First-principles data

Mg2Sc3Ni2 [Cmmm] was studied in DFT-PBEsol, where its ΔEf equals -0.3 eV atom⁻¹.
As₃PTe₆ [No. 8] was studied in PBEsol+D3(BJ) (remark: doubtful: it includes the strain energy of another functional's geometry), where its ΔEf equals 0.1 eV atom⁻¹.
BiSbGeO5 [Cm] was studied in DFT-PBEsol, where its ΔEf equals -1.5 eV atom⁻¹.
CaMg₂V₂O₈ [No. 160] was studied in DFT-r2SCAN, where its ΔEf equals -2.8 eV atom⁻¹.
Within DFT-PBEsol, L12 NbRu₃ is found to have a ΔEf of -0.1 eV atom⁻¹.
In₂PSb [No. 5] was studied in DFT-r2SCAN, where its ΔEf equals -0.3 eV atom⁻¹.
Within DFT-PBEsol, Ba₅Sb₂O₂ [No. 12] is found to have a ΔEf of -1.7 eV atom⁻¹.
langasite-type La₃Ga₅SnO₁₄ was studied in MACE-MPA-0 (machine-learned potential), where its ΔEf equals -2.6 eV atom⁻¹.
IrPt₃B₈ [No. 42] was studied in RPA@r²SCAN, where its ΔEf equals 0.2 eV atom⁻¹.
Within DFT-PBEsol, Sn₂Ge₃SiC₂ [No. 6] is found to have a ΔEf of 0.6 eV atom⁻¹.
MgLa₄Ru [No. 216] was studied in BEEF-vdW (remark: doubtful: it includes the strain energy of another functional's geometry), where its ΔEf equals -0.2 eV atom⁻¹.
ScNiAl₄ [No. 11] was studied in DFT-HSE06 (remark: doubtful: it includes the strain energy of another functional's geometry), where its ΔEf equals -0.6 eV atom⁻¹.
BeZnHg₃Te₅ [No. 6] was studied in WC (remark: doubtful: it includes the strain energy of another functional's geometry), where its ΔEf equals -0.2 eV atom⁻¹.
CaYTeSe [R3m] was studied in WC (remark: doubtful: it includes the strain energy of another functional's geometry), where its ΔEf equals -1.7 eV atom⁻¹.
Within DFT-r2SCAN, TaWN [P31m] is found to have a ΔEf of -0.6 eV atom⁻¹.
Within optB86b-vdW, WSnS₄ [No. 59] (remark: doubtful: it includes the strain energy of another functional's geometry) is found to have a ΔEf of -0.5 eV atom⁻¹.
Within DFT-HSE06, Sc₂HfRu₃ [No. 123] (remark: doubtful: it includes the strain energy of another functional's geometry) is found to have a ΔEf of -0.8 eV atom⁻¹.
Within DFT-PBEsol, Sr₂Cu₃Al₆ [No. 189] is found to have a ΔEf of -0.2 eV atom⁻¹.
Within rVV10, WMo₂S₄Te₂ [No. 8] is found to have a ΔEf of -0.7 eV atom⁻¹.
Within optPBE-vdW, B₆AlInSb₆As₂ [No. 42] is found to have a ΔEf of 0.3 eV atom⁻¹.
PtCo₂CuRuAl₅ [No. 8] was studied in BEEF-vdW, where its ΔEf equals -0.5 eV atom⁻¹.
Within SevenNet-0 (machine-learned potential), Ag₂F₅ [No. 15] is found to have a ΔEf of -1.0 eV atom⁻¹.
Experimentally, PtS2 (trigonal, P-3m1) has a formation enthalpy of -109 kJ/mol. PtS₂ (platinum(IV) sulfide) [No. 227] was studied in DFT (LDA) (remark: doubtful: it includes the strain energy of another functional's geometry), where its ΔEf equals -0.5 eV atom⁻¹.
Within SCAN, SrCaSb2O2Se3 [Cm] is found to have a ΔEf of -1.7 eV atom⁻¹.
Within DFT-r2SCAN, Mg₂Au₉ [No. 12] is found to have a ΔEf of -0.3 eV atom⁻¹.
Ta₃WMo [No. 12] was studied in DFT-r2SCAN, where its ΔEf equals -0.1 eV atom⁻¹.
Within DFT (LDA), Ca₄Ag₂Ga [No. 166] (remark: doubtful: it includes the strain energy of another functional's geometry) is found to have a ΔEf of -0.3 eV atom⁻¹.
Mn₇As₂P₂ [No. 38] was studied in PET-OMat-S (machine-learned potential), where its ΔEf equals -0.3 eV atom⁻¹.
Hf2TaAu [P4/mmm] was studied in SG4 (remark: doubtful: it includes the strain energy of another functional's geometry), where its ΔEf equals -0.3 eV atom⁻¹.
Within DFT (LDA), RuRh₂Co [No. 123] (remark: doubtful: it includes the strain energy of another functional's geometry) is found to have a ΔEf of 0.1 eV atom⁻¹.
Mg₂Cd₂TeSe₃ [No. 5] was studied in DFT-r2SCAN, where its ΔEf equals -1.0 eV atom⁻¹.
Within MS0, Rb₄TeSSe₄ [No. 8] is found to have a ΔEf of -0.9 eV atom⁻¹.